DFT results

| Compound | Space group | Theory | Mn-site Vzz [×10²¹ V/m²] | Electric field gradient asymmetry η at the manganese nucleus | Absolute value of the nuclear quadrupole coupling constant of manganese [MHz] | Highest nuclear quadrupole resonance frequency of manganese [MHz] | P-site Vzz [×10²¹ V/m²] | Electric field gradient asymmetry η at the phosphorus nucleus |
|---|---|---|---|---|---|---|---|---|
| MnP₂O₈ | C2/c | r2SCAN+U | 1.69 | 0.94 | 13.5 | 3.60 | 3.27 | 0.17 |